{"formula": "Mn8N", "sg": "Fm-3m", "xc": "HSE06", "density of states within about 0.2 eV of the Fermi level [states/eV per atom]": 0.548, "spin polarisation near the Fermi level [%]": -53.78, "largest spin moment on one atom [μB]": 4.429}
{"formula": "ordered SrHg2Al0.5In0.5Si", "sg": "C2", "xc": "rMS-RPBEl", "formation energy [eV per atom]": -0.28}
{"formula": "NaCl-type scandium arsenide", "xc": "r²SCAN", "bulk modulus [GPa]": 91}
{"formula": "V6RuCo", "sg": "Pm-3", "xc": "r2SCAN+rVV10", "volume [Å³ per atom]": 12.8}
{"formula": "ordered In0.6Al0.4As0.8Sb0.2", "sg": "R3m", "xc": "PBEsol", "formation energy [eV per atom]": -0.21}
{"formula": "SrGa2Bi", "sg": "P4/mmm", "case": "in the unit cell of SrSn2Bi", "xc": "LAK", "density of states within about 0.2 eV of the Fermi level [states/eV per atom]": 0.400}
{"formula": "LiSr2AgSb2", "sg": "P-6m2", "xc": "BEEF-vdW", "bulk modulus [GPa]": 35}
{"formula": "FeN2", "sg": "Pnnm", "xc": "PBEsol+DMFT", "remark": "doubtful: differences from other cells or methods may come from unequal k-meshes, smearings or other settings", "largest lasting moment of a d shell in the paramagnet [μB]": 0.620, "largest instantaneous moment of a d shell [μB]": 1.694, "mass enhancement of the quasiparticles": 1.741}